DFT results

1. Ca2ZnCdSi2 (C2/m): PET-MAD-S 1.6 (machine-learned potential) (remark: doubtful: the cell and its end members may not have kept one structure) energy of mixing from CaZnSi and CaCdSi in the P63/mmc structure 7.083 meV/atom
2. Ca4Zn3CdSi4 (Imm2): r2SCAN (remark: doubtful: the cell and its end members may not have kept one structure) energy of mixing from CaZnSi and CaCdSi in the P63/mmc structure 10.89 meV/atom